Crystal, Case, Functional, Remark, Result
wurtzite AlN with Zn on 16.7% of the cation sites and Ti on 16.7% of the cation sites, "(0001) film at -1% biaxial strain, one quasi-random Al32Zn8Ti8N48 cell, single domain", r²SCAN+rVV10, not checked against measurements, "33 component of the piezoelectric stress tensor e 1.34 C/m2; 31 component of the piezoelectric stress tensor e -0.60 C/m2; 15 component of the piezoelectric stress tensor e -0.30 C/m2; e31,eff of a substrate-clamped thin film -1.12 C/m2"
"HfO2 (polar orthorhombic, Pca2_1) co-doped with Gd on 6.25% and Ti on 3.12% of cation sites, with charge-compensating vacancies on 1.56% of the O sublattice", "stress-free, one quasi-random Hf29Gd2TiO63 cell, single domain, axis 1 the long one and 3 along the polarization as counted from fluorite", hybrid DFT (HSE06), not checked against measurements, 33 component of the piezoelectric stress tensor e -1.60 C/m2; 31 component of the piezoelectric stress tensor e -2.71 C/m2; 32 component of the piezoelectric stress tensor e -1.76 C/m2; 15 component of the piezoelectric stress tensor e -0.38 C/m2; 24 component of the piezoelectric stress tensor e 0.51 C/m2
wurtzite-type Ga0.75Sc0.25N with lutetium substituted on 4.17% of the cation sites, "stress-free, one quasi-random Ga34Sc12Lu2N48 cell, single domain", DFT (LDA), not checked against measurements, "33 component of the piezoelectric stress tensor e 1.74 C/m2; 31 component of the piezoelectric stress tensor e -0.56 C/m2; 15 component of the piezoelectric stress tensor e -0.29 C/m2; e31,eff of a substrate-clamped thin film -1.45 C/m2"
"vacancy-compensated Dy-doped Pca2₁ HfO2, Dy on 12.5% of cation sites and vacancies on 3.12% of O sites", "stress-free, one quasi-random Hf28Dy4O62 cell, single domain, axis 1 the long one and 3 along the polarization as counted from fluorite", hybrid DFT (HSE06), not checked against measurements, 33 component of the piezoelectric stress tensor e -0.65 C/m2; 31 component of the piezoelectric stress tensor e -0.55 C/m2; 32 component of the piezoelectric stress tensor e -0.99 C/m2; 15 component of the piezoelectric stress tensor e 0.09 C/m2; 24 component of the piezoelectric stress tensor e 0.58 C/m2
wurtzite-type AlN with yttrium substituted on 16.7% of the cation sites, "(0001) film at +1% biaxial strain, one quasi-random Al40Y8N48 cell, single domain", r²SCAN+rVV10, not checked against measurements, "33 component of the piezoelectric stress tensor e 1.97 C/m2; 31 component of the piezoelectric stress tensor e -0.68 C/m2; 15 component of the piezoelectric stress tensor e -0.32 C/m2; e31,eff of a substrate-clamped thin film -1.51 C/m2"
wurtzite-structure AlN containing 16.7 at.% magnesium and 16.7 at.% zirconium relative to total cations, "(0001) film at +1% biaxial strain, one quasi-random Al32Mg8Zr8N48 cell, single domain", DFT-PBEsol, not checked against measurements, "33 component of the piezoelectric stress tensor e 2.86 C/m2; 31 component of the piezoelectric stress tensor e -0.70 C/m2; 15 component of the piezoelectric stress tensor e -0.25 C/m2; e31,eff of a substrate-clamped thin film -2.55 C/m2"
wurtzite Al0.75Sc0.25N with 18.8% Mg on the cation sublattice compensated by V_N on 6.25% of N sites, "stress-free, one quasi-random Al27Sc12Mg9N45 cell, single domain", r²SCAN+rVV10, not checked against measurements, "33 component of the piezoelectric stress tensor e 3.74 C/m2; 31 component of the piezoelectric stress tensor e -0.74 C/m2; 15 component of the piezoelectric stress tensor e -0.17 C/m2; e31,eff of a substrate-clamped thin film -6.23 C/m2"
"vacancy-compensated Yb-doped Pca2₁ ZrO2, Yb on 12.5% of cation sites and vacancies on 3.12% of O sites", "stress-free, one quasi-random Zr28Yb4O62 cell, single domain, axis 1 the long one and 3 along the polarization as counted from fluorite", hybrid DFT (HSE06), not checked against measurements; the polar phase is strongly distorted; functionals disagree widely, 33 component of the piezoelectric stress tensor e -0.22 C/m2
wurtzite Al0.75Sc0.25N with Ga on 8.33% of the cation sites, "(0001) film at 0% biaxial strain, one quasi-random Al32Sc12Ga4N48 cell, single domain", DFT (r2SCAN), not checked against measurements, "33 component of the piezoelectric stress tensor e 2.05 C/m2; 31 component of the piezoelectric stress tensor e -0.66 C/m2; 15 component of the piezoelectric stress tensor e -0.26 C/m2; e31,eff of a substrate-clamped thin film -1.66 C/m2"
wurtzite-structure GaN containing 4.17 at.% magnesium and 2.08 at.% niobium relative to total cations, "stress-free, one quasi-random Ga45Mg2NbN48 cell, single domain", r²SCAN+rVV10, not checked against measurements, "33 component of the piezoelectric stress tensor e 0.86 C/m2; 31 component of the piezoelectric stress tensor e -0.44 C/m2; 15 component of the piezoelectric stress tensor e -0.30 C/m2; e31,eff of a substrate-clamped thin film -0.67 C/m2"
polar orthorhombic (Pca21) Hf0.5Zr0.5O2 with Ca on 6.25% of the cation sites and W on 6.25% of the cation sites, "stress-free, one quasi-random Hf14Zr14Ca2W2O64 cell, single domain, axis 1 the long one and 3 along the polarization as counted from fluorite", hybrid DFT (HSE06), not checked against measurements, 33 component of the piezoelectric stress tensor e -1.50 C/m2; 31 component of the piezoelectric stress tensor e -2.56 C/m2; 32 component of the piezoelectric stress tensor e -1.73 C/m2; 15 component of the piezoelectric stress tensor e -0.39 C/m2; 24 component of the piezoelectric stress tensor e 0.57 C/m2
"vacancy-compensated Sr-doped Pca2₁ Hf0.5Zr0.5O2, Sr on 3.12% of cation sites and vacancies on 1.56% of O sites", "(111) film at -3% biaxial strain, one quasi-random Zr16Hf15SrO63 cell, single domain, axis 1 the long one and 3 along the polarization as counted from fluorite", DFT (r2SCAN), not checked against measurements, 33 component of the piezoelectric stress tensor e -2.25 C/m2; 31 component of the piezoelectric stress tensor e -1.26 C/m2; 32 component of the piezoelectric stress tensor e -2.17 C/m2; 15 component of the piezoelectric stress tensor e -0.15 C/m2; 24 component of the piezoelectric stress tensor e 0.74 C/m2
polar orthorhombic (Pca21) ZrO2 with Mg on 3.12% of the cation sites and compensating vacancies on 1.56% of the O sites, "(111) film at +1% biaxial strain, one quasi-random Zr31MgO63 cell, single domain, axis 1 the long one and 3 along the polarization as counted from fluorite", r²SCAN+rVV10, not checked against measurements, 33 component of the piezoelectric stress tensor e -1.36 C/m2; 31 component of the piezoelectric stress tensor e -1.81 C/m2; 32 component of the piezoelectric stress tensor e -1.87 C/m2; 15 component of the piezoelectric stress tensor e -0.28 C/m2; 24 component of the piezoelectric stress tensor e 0.72 C/m2
"vacancy-compensated Lu-doped Pca2₁ ZrO2, Lu on 12.5% of cation sites and vacancies on 3.12% of O sites", "stress-free, one quasi-random Zr28Lu4O62 cell, single domain, axis 1 the long one and 3 along the polarization as counted from fluorite", DFT (r2SCAN), not checked against measurements; functionals disagree widely, 33 component of the piezoelectric stress tensor e -0.39 C/m2
"vacancy-compensated Zn-doped Pca2₁ Hf0.5Zr0.5O2, Zn on 9.38% of cation sites and vacancies on 4.69% of O sites", "stress-free, one quasi-random Zr15Hf14Zn3O61 cell, single domain, axis 1 the long one and 3 along the polarization as counted from fluorite", r²SCAN+rVV10, not checked against measurements; linear only in small strains, 33 component of the piezoelectric stress tensor e -0.75 C/m2; 31 component of the piezoelectric stress tensor e 0.03 C/m2; 32 component of the piezoelectric stress tensor e -0.93 C/m2; 15 component of the piezoelectric stress tensor e 0.14 C/m2; 24 component of the piezoelectric stress tensor e 0.70 C/m2
wurtzite-type Al0.75Sc0.25N with lanthanum substituted on 8.33% of the cation sites, "stress-free, one quasi-random Al32Sc12La4N48 cell, single domain", DFT (LDA), not checked against measurements, "33 component of the piezoelectric stress tensor e 2.54 C/m2; 31 component of the piezoelectric stress tensor e -0.70 C/m2; 15 component of the piezoelectric stress tensor e -0.47 C/m2; e31,eff of a substrate-clamped thin film -2.12 C/m2"
"polar orthorhombic (Pca21) ZrO2 with Si on 6.25% of the cation sites, with the dopants filling adjacent cation planes in turn, normal to the polar phase's c axis", "stress-free, Zr30Si2O64 cell, single domain, axis 1 the long one and 3 along the polarization as counted from fluorite", DFT-PBEsol, not checked against measurements, 33 component of the piezoelectric stress tensor e -1.22 C/m2; 31 component of the piezoelectric stress tensor e -1.25 C/m2; 32 component of the piezoelectric stress tensor e -1.91 C/m2; 15 component of the piezoelectric stress tensor e -0.16 C/m2; 24 component of the piezoelectric stress tensor e 0.77 C/m2
polar orthorhombic (Pca21) ZrO2 with Ta on 3.12% of the cation sites and N on 1.56% of the anion sites, "stress-free, one quasi-random Zr31TaO63N cell, single domain, axis 1 the long one and 3 along the polarization as counted from fluorite", DFT (r2SCAN), not checked against measurements, 33 component of the piezoelectric stress tensor e -1.47 C/m2; 31 component of the piezoelectric stress tensor e -2.12 C/m2; 32 component of the piezoelectric stress tensor e -1.97 C/m2; 15 component of the piezoelectric stress tensor e -0.35 C/m2; 24 component of the piezoelectric stress tensor e 0.76 C/m2
wurtzite GaN with B on 16.7% of the cation sites, "(0001) film at -1% biaxial strain, one quasi-random Ga40B8N48 cell, single domain", DFT (LDA), not checked against measurements; functionals disagree widely, 33 component of the piezoelectric stress tensor e -0.35 C/m2
wurtzite-structure GaN containing 4.17 at.% lithium and 8.33 at.% hafnium relative to total cations, "stress-free, one quasi-random Ga42Hf4Li2N48 cell, single domain", hybrid DFT (HSE06), not checked against measurements, "33 component of the piezoelectric stress tensor e 1.00 C/m2; 31 component of the piezoelectric stress tensor e -0.43 C/m2; 15 component of the piezoelectric stress tensor e -0.27 C/m2; e31,eff of a substrate-clamped thin film -0.74 C/m2"
wurtzite-structure AlN with an overall cation-site La fraction of 8.33% and the dopants placed only in every other basal plane, "stress-free, Al44La4N48 cell, single domain", hybrid DFT (HSE06), not checked against measurements, "33 component of the piezoelectric stress tensor e 1.29 C/m2; 31 component of the piezoelectric stress tensor e -0.55 C/m2; 15 component of the piezoelectric stress tensor e -0.48 C/m2; e31,eff of a substrate-clamped thin film -0.93 C/m2"
hexagonal wurtzite ZnS, "stress-free, single domain", DFT-PBEsol, not checked against measurements, "33 component of the piezoelectric stress tensor e 0.17 C/m2; 31 component of the piezoelectric stress tensor e -0.15 C/m2; 15 component of the piezoelectric stress tensor e -0.10 C/m2; e31,eff of a substrate-clamped thin film -0.21 C/m2"
"vacancy-compensated In-doped Pca2₁ HfO2, In on 6.25% of cation sites and vacancies on 1.56% of O sites", "stress-free, one quasi-random Hf30In2O63 cell, single domain, axis 1 the long one and 3 along the polarization as counted from fluorite", hybrid DFT (HSE06), not checked against measurements, 33 component of the piezoelectric stress tensor e -1.11 C/m2; 31 component of the piezoelectric stress tensor e -1.66 C/m2; 32 component of the piezoelectric stress tensor e -1.20 C/m2; 15 component of the piezoelectric stress tensor e -0.22 C/m2; 24 component of the piezoelectric stress tensor e 0.51 C/m2
wurtzite GaN with silicon substituted on 6.25% of cation sites and a compensating cation-vacancy concentration of 2.08% of cation sites, "stress-free, one quasi-random Ga44Si3N48 cell, single domain", r²SCAN+rVV10, not checked against measurements, "33 component of the piezoelectric stress tensor e 0.81 C/m2; 31 component of the piezoelectric stress tensor e -0.42 C/m2; 15 component of the piezoelectric stress tensor e -0.31 C/m2; e31,eff of a substrate-clamped thin film -0.62 C/m2"